First-principles data

| compound | space group | system | method | closest ruthenium–nitrogen distance, charge state +2 [Å] | ruthenium displacement from the lattice site in the +2 charge state [Å] | closest ruthenium–nitrogen distance, charge state +1 [Å] | ruthenium displacement from the lattice site in the +1 charge state [Å] | closest ruthenium–nitrogen distance, charge state 0 [Å] | ruthenium displacement from the lattice site in the 0 charge state [Å] |
|---|---|---|---|---|---|---|---|---|---|
| GaAl7N8 | Cm, No. 8 | ruthenium-on-aluminum substitution (RuAl), chemically ordered alloy, 4b site, 4 N neighbors, mean bond length 1.89 Å | hybrid DFT (HSE06) | 1.85 | 0.11 | 1.93 | 0.14 | 2.01 | 0.20 |